Task: estimate the RPBE on rescaled rev-vdW-DF2 geometries result for the As_Ti defect 3.8 Å beneath the Si/Ti-terminated (0001) surface of Ti5Si3 (remark: the same calculation in rev-vdW-DF2 missed its lab check on pure metals).
Answer: substitution energy of As for Ti (As referenced to gas-phase AsH3 minus 3/2 H2, Ti to solid Ti) 1.97 eV

Q: What does RPBE on r2SCAN geometries give for Re_Ni substitutional defect in amorphous Ni50Ta50 (site average) (remark: not checked against measurements; a learned potential made the glass; only 2 sites gave a value)?
A: The E_sub (vs. bulk Re and bulk Ni) is 0.60 eV.

Task: estimate the r2SCAN+rVV10 on rescaled rev-vdW-DF2 geometries result for Rh in place of one W atom 5.1 Å below the Si-terminated tetragonal WSi2(112) surface (remark: the same calculation in rev-vdW-DF2 missed its lab check on pure metals).
Answer: formation energy of substitutional Rh on the W site (referenced to the elemental solids) 0.14 eV

Task: estimate the BEEF-vdW on rescaled rev-vdW-DF2 geometries result for In substituting for one Ti atom 2.2 Å below the (100) surface of TiN (remark: the same calculation in rev-vdW-DF2 missed its lab check on pure metals).
Answer: substitution energy of In for Ti (In referenced to gas-phase InH3 minus 3/2 H2, Ti to solid Ti) 4.21 eV and segregation energy relative to the equivalent site 4.2 Å below the surface (negative if this site is favored) 0.20 eV

Q: What does rev-vdW-DF2 give for a single H_Ni substitutional defect in the first atomic layer of ferromagnetic Ni(111) (H displaced to one side of the vacant site, energy includes forming the vacancy) (remark: this method missed its lab check on pure metals; metastable, as the impurity lies lower away from the site)?
A: The ΔE_sub for H replacing Ni, gas-phase ½ H2 and ferromagnetic solid Ni references is 0.67 eV and the segregation energy relative to the equivalent site 4.0 Å below the surface (negative if this site is favored) is -0.73 eV.

Task: estimate the RPBE on r2SCAN geometries result for Re_Hf substitutional defect in amorphous Hf41Si11N48 (site average) (remark: not checked against measurements; a learned potential made the glass).
Answer: E_sub (vs. bulk Re and bulk Hf) 3.76 eV

Q: What does r2SCAN+rVV10 on rescaled rev-vdW-DF2 geometries give for substitutional Ir at a lattice site 0.7 Å below the stepped Rh(211) surface (remark: the same calculation in rev-vdW-DF2 missed its lab check on pure metals; the slab may have a lower magnetic state)?
A: The formation energy of substitutional Ir on the Rh site (referenced to the elemental solids) is -0.01 eV and the segregation energy relative to the equivalent site 4.5 Å below the surface (negative if this site is favored) is 0.07 eV.

Task: estimate the rev-vdW-DF2 result for scandium incorporated at one Si lattice site 4.1 Å beneath the NbSi2(10-12) surface (Si-terminated) (remark: this method missed its lab check on pure metals).
Answer: formation energy of substitutional Sc on the Si site (referenced to the elemental solids) 1.21 eV

Q: What does RPBE on r2SCAN geometries give for Sb on Ni's site in amorphous Ni50Ta50 (mean over sites) (remark: not checked against measurements; a learned potential made the glass; only 2 sites gave a value)?
A: The E_sub (vs. bulk Sb and bulk Ni) is 1.06 eV.

Task: estimate the PBEsol on r2SCAN geometries result for In_Ti substitutional defect in amorphous Ti42Si8N50 (site average) (remark: not checked against measurements; a learned potential made the glass).
Answer: E_sub (vs. bulk In and bulk Ti) 3.86 eV

Q: What does rev-vdW-DF2 give for H substituting for one Co atom at a depth of 3.8 Å in Co/Si-terminated CoSi2(110) (H displaced to one side of the vacant site, energy includes forming the vacancy) (remark: this method missed its lab check on pure metals)?
A: The ΔE_sub for H replacing Co, gas-phase ½ H2 and ferromagnetic solid Co references is 2.39 eV.

Q: What does r2SCAN meta-GGA give for Y_Ti substitutional defect in amorphous Ti38B25N37 (site average) (remark: not checked against measurements; a learned potential made the glass)?
A: The E_sub (vs. bulk Y and bulk Ti) is 0.99 eV.

Q: What does rev-vdW-DF2 give for the H_Cu defect 3.7 Å below the Cu(110) surface (H displaced to one side of the vacant site, energy includes forming the vacancy) (remark: this method missed its lab check on pure metals)?
A: The energy to substitute H for Cu, with H from ½ H2(g) and Cu returned to Cu(s) is 1.32 eV.

Task: estimate the PBEsol on r2SCAN geometries result for Pd on Nb's site in amorphous NbN (mean over sites) (remark: not checked against measurements; a learned potential made the glass).
Answer: E_sub (vs. bulk Pd and bulk Nb) 2.54 eV

Task: estimate the r2SCAN meta-GGA result for La_Mo substitutional defect in amorphous Mo2C (site average) (remark: not checked against measurements; a learned potential made the glass).
Answer: E_sub (vs. bulk La and bulk Mo) 2.37 eV

Q: What does RPBE on r2SCAN geometries give for Ga_Ti substitutional defect in amorphous Ti35Al15N50 (site average) (remark: not checked against measurements; a learned potential made the glass)?
A: The E_sub (vs. bulk Ga and bulk Ti) is 2.74 eV.

Q: What does rev-vdW-DF2 give for the Mg_Ru defect 2.3 Å below the Ru(10-11) surface (remark: this method missed its lab check on pure metals)?
A: The formation energy of substitutional Mg on the Ru site (referenced to the elemental solids) is 0.72 eV and the segregation energy relative to the equivalent site 4.4 Å below the surface (negative if this site is favored) is 0.10 eV.

Q: What does BEEF-vdW on rescaled rev-vdW-DF2 geometries give for Nb substituting for one Si atom at a depth of 2.1 Å in Sc-terminated ScSi(010) (c < a < b setting, Nb moves off the lattice site on relaxation) (remark: the same calculation in rev-vdW-DF2 missed its lab check on pure metals; a host atom moved far off its site)?
A: The formation energy of substitutional Nb on the Si site (referenced to the elemental solids) is 2.94 eV and the segregation energy relative to the equivalent site 5.4 Å below the surface (negative if this site is favored) is -0.66 eV.

Task: estimate the r2SCAN+rVV10 on rescaled rev-vdW-DF2 geometries result for Rh in place of one Ni atom 3.8 Å below the Ni-terminated δ-Ni2Si(100) surface (axes b < a < c) (remark: the same calculation in rev-vdW-DF2 missed its lab check on pure metals; the clean slab may be magnetic).
Answer: substitution energy of Rh for Ni relative to solid Rh and ferromagnetic bulk Ni -0.19 eV

Q: What does r2SCAN+rVV10 on rescaled rev-vdW-DF2 geometries give for Pd in place of one W atom in the top plane of the W(110) surface (remark: the same calculation in rev-vdW-DF2 missed its lab check on pure metals)?
A: The formation energy of substitutional Pd on the W site (referenced to the elemental solids) is -0.19 eV and the segregation energy relative to the equivalent site 4.4 Å below the surface (negative if this site is favored) is -1.59 eV.

Q: What does RPBE on r2SCAN geometries give for Ag on W's site in amorphous W64B20N16 (mean over sites) (remark: not checked against measurements; a learned potential made the glass)?
A: The E_sub (vs. bulk Ag and bulk W) is 2.11 eV.

Task: estimate the PBEsol on r2SCAN geometries result for Na_Ru substitutional defect in amorphous Ru72B28 (site average) (remark: not checked against measurements; a learned potential made the glass).
Answer: E_sub (vs. bulk Na and bulk Ru) 2.24 eV

Q: What does BEEF-vdW on rescaled rev-vdW-DF2 geometries give for Pd substituting for one Ni atom at a depth of 3.8 Å in Si-terminated NiSi2(111) (remark: the same calculation in rev-vdW-DF2 missed its lab check on pure metals)?
A: The substitution energy of Pd for Ni relative to solid Pd and ferromagnetic bulk Ni is 0.79 eV.

Q: What does BEEF-vdW on rescaled rev-vdW-DF2 geometries give for Sc substituting for one Ni atom at a depth of 0.1 Å in Ni/Si-terminated NiSi(010) (indexed with b < a < c, Sc off-site after relaxation) (remark: the same calculation in rev-vdW-DF2 missed its lab check on pure metals; metastable, as a structure with a displaced host atom lies lower)?
A: The substitution energy of Sc for Ni relative to solid Sc and ferromagnetic bulk Ni is -0.67 eV and the segregation energy relative to the equivalent site 5.0 Å below the surface (negative if this site is favored) is -2.51 eV.

Task: estimate the RPBE on r2SCAN geometries result for Zr_Ti substitutional defect in amorphous Ti47N33O20 (site average) (remark: not checked against measurements; a learned potential made the glass).
Answer: E_sub (vs. bulk Zr and bulk Ti) 0.24 eV

Task: estimate the rev-vdW-DF2 result for Sc in place of one Co atom 2.1 Å below the Al/Co-terminated CoAl(110) surface (remark: this method missed its lab check on pure metals; run without spin, though it may be magnetic).
Answer: substitution energy of Sc for Co relative to solid Sc and ferromagnetic bulk Co 0.84 eV and segregation energy relative to the equivalent site 4.1 Å below the surface (negative if this site is favored) -1.25 eV

Task: estimate the rev-vdW-DF2 result for Ir in place of one Ti atom 1.0 Å below the Si-terminated C49-TiSi2(021) surface (axes a < c < b) (remark: this method missed its lab check on pure metals; the real surface would probably be partly covered by its own adatoms).
Answer: formation energy of substitutional Ir on the Ti site (referenced to the elemental solids) 0.55 eV and segregation energy relative to the equivalent site 4.5 Å below the surface (negative if this site is favored) -1.66 eV

Task: estimate the RPBE on rescaled rev-vdW-DF2 geometries result for the Mo_Ti defect 3.1 Å beneath the Si/Ti-terminated (210) surface of TiSi (axes b < c < a) (remark: the same calculation in rev-vdW-DF2 missed its lab check on pure metals).
Answer: formation energy of substitutional Mo on the Ti site (referenced to the elemental solids) 0.78 eV and segregation energy relative to the equivalent site 5.1 Å below the surface (negative if this site is favored) -0.09 eV

Task: estimate the PBEsol on r2SCAN geometries result for Bi_Nb substitutional defect in amorphous NbN (site average) (remark: not checked against measurements; a learned potential made the glass).
Answer: E_sub (vs. bulk Bi and bulk Nb) 4.78 eV

Task: estimate the RPBE on r2SCAN geometries result for W_Ti substitutional defect in amorphous TiB2 (site average) (remark: not checked against measurements; a learned potential made the glass).
Answer: E_sub (vs. bulk W and bulk Ti) 1.19 eV

Task: estimate the BEEF-vdW on rescaled rev-vdW-DF2 geometries result for Rh in place of one Ta atom 4.0 Å below the Al-terminated Al3Ta(110) surface (remark: the same calculation in rev-vdW-DF2 missed its lab check on pure metals).
Answer: formation energy of substitutional Rh on the Ta site (referenced to the elemental solids) -0.45 eV

Task: estimate the RPBE on r2SCAN geometries result for In_Ti substitutional defect in amorphous Ti35Al15N50 (site average) (remark: not checked against measurements; a learned potential made the glass).
Answer: E_sub (vs. bulk In and bulk Ti) 3.59 eV